Calculated properties

When the gas-phase reaction MoO2Br2 + Si(NH2)3 → MoOBr2 + Si(O)(NH2)3 (second reactant: a molecular model of a K centre, which is a threefold Si with an unpaired electron; surface modeled: silicon nitride) is calculated with ωB97X-D3(BJ), the Hirshfeld stockholder charge on the first product's molybdenum atom is 0.67 e, the Si–O internuclear separation for the new bond in the second-listed product is 1.67 Å, the Mayer bond index for the Si-O bond formed in the second product is 1.16 and the Si Hirshfeld charge (product 2) is 0.47 e.